LiSnF5 (C2/c)
functional: r2SCAN
shortest Li–F distance: 1.85 Å
shortest Sn–F distance: 1.94 Å

Mg4RhAu3 (P4/mmm)
functional: r2SCAN
volume-specific absorption cross-section σ_abs/V of a small sphere in H₂O (400–700 nm): 15 μm²/μm³
volume-specific absorption cross-section σ_abs/V of a small sphere in H₂O (700–1350 nm): 2.4 μm²/μm³

BaSr4Te5 (I4/mmm)
functional: r2SCAN shifted to the HSE06 gap with spin–orbit coupling
calculated absorption threshold measured from the band-gap energy: 0.64 eV
direct absorption onset at α = 10 μm⁻¹: 3.21 eV
direct optical absorption coefficient α at λ = 589 nm: 0.026 per μm
limiting efficiency of a 0.5-micrometre-thick solar cell based on the direct absorption spectrum: 8.9 %

SrCuP2O7 (P2_1/c)
functional: r2SCAN
magnitude of e²qQ/h at the Cu site: 80.9 MHz
highest Cu NQR frequency: 40.5 MHz

BaPdO3 (P6_3/mmc)
functional: HSE06
calculated bandgap energy: 3.15 eV

La6Rh2IrTe3 (C2/m)
functional: r2SCAN+rVV10
volume-specific absorption cross-section σ_abs/V of a small sphere in H₂O (400–700 nm): 10 μm²/μm³
volume-specific absorption cross-section σ_abs/V of a small sphere in H₂O (700–1350 nm): 7.0 μm²/μm³

Ba3Pd2Sb4 (C2/m), 121Sb Mössbauer spectrum
functional: r2SCAN+rVV10
mean isomer shift δ with respect to InSb: 0.33 mm/s

ScTa4C4 (I4/m)
functional: r2SCAN
shortest Ta–C distance: 2.10 Å
shortest Sc–C distance: 2.28 Å

YbYGe2O7 (C2)
functional: r2SCAN
hole effective mass at 11° from [10−1]: 27 m_0

ThCoGa4 (Cmcm)
functional: r2SCAN
number of electrons in occupied 4s states per Ga atom: 1.1
centre of gravity of the occupied Ga 4s states with respect to the Fermi energy: -6.38 eV
number of electrons in occupied 4p states per Ga atom: 2.0
centre of gravity of the occupied Ga 4p states with respect to the Fermi energy: -3.40 eV

BaPb2SnBr8 (P2/m)
functional: r2SCAN+rVV10 shifted to the HSE06 gap
direct absorption onset at α = 1 μm⁻¹: 3.20 eV
calculated absorption threshold measured from the band-gap energy: 0.31 eV
direct absorption onset at α = 10 μm⁻¹: 3.64 eV
direct optical absorption coefficient α at λ = 589 nm: 0.00 per μm
limiting efficiency of a 0.5-micrometre-thick solar cell based on the direct absorption spectrum: 2.4 %

Ti3NbMn4 (Pmmm)
functional: r2SCAN
ΔEf: -0.09 eV/atom